Simulation summary

| compound | space group | method | remark | mixing energy relative to Ga$_{2}$PSb and In$_{2}$PSb in the P$\bar{4}$m2 structure [meV atom⁻¹] |
|---|---|---|---|---|
| InGa3P2Sb2 | Fmm2 | r2SCAN+D3(BJ) | doubtful: it includes the strain energy of another functional's geometry | 10.75 |
| ordered In$_{0.5}$Ga$_{0.5}$P$_{0.5}$Sb$_{0.5}$ | Pmm2 | vdW-DF2 | doubtful: it includes the strain energy of another functional's geometry | 18.80 |
| In3GaP2Sb2 | Fmm2 | vdW-DF2 | doubtful: it includes the strain energy of another functional's geometry | 7.600 |